With harmonic transition-state theory on optB88-vdW//rev-vdW-DF2, we obtain for the reaction Ru(CH3CH)Cp(CO)2* → RuCp(CO)2* + CH3CH* on Ru(10-15) (remark: the same calculation in rev-vdW-DF2 missed its lab check on barriers) a base-10 logarithm of the forward reaction rate constant in s⁻¹ at 200 °C of 12.3, a base-10 logarithm of the forward reaction rate constant in s⁻¹ at 300 °C of 12.3, a base-10 logarithm of the forward reaction rate constant in s⁻¹ at 400 °C of 12.4 and a log10 of the reverse reaction rate per site in s⁻¹ at unit coverages and 300 °C of -1.5. With harmonic transition-state theory on optB88-vdW//rev-vdW-DF2, we obtain for the reaction MoCp(NO)* → Mo(NO)* + (Cp)* on Mo(110) (remark: the same calculation in rev-vdW-DF2 missed its lab check on barriers; the path may rise further; only an estimate, as no saddle converged) a base-10 logarithm of the forward reaction rate constant in s⁻¹ at 200 °C of 3.4, a base-10 logarithm of the forward reaction rate constant in s⁻¹ at 300 °C of 5.1 and a base-10 logarithm of the forward reaction rate constant in s⁻¹ at 400 °C of 6.3.